formula & system & functional & remark & infrared intensity per cell for polarization perpendicular to the surface [km/mol] \\
\hline
α-cristobalite SiO2(101) with a single-silanol density of 4.9 nm⁻² & band of the umbrella of CH3 bonded to Al (2 modes per cell) at the reacting site after the step Hf-O-H* + AlMe3 → Hf-O-AlMe2* + CH4 (earlier: HfCl4 binds at O-H and loses Cl as HCl, then H2O replaces the grafted group's Cl with OH, releasing HCl (three times)), 1.6 nm² cell & GGA-PBEsol & not checked against measurements; the product may have lower forms & 32 \\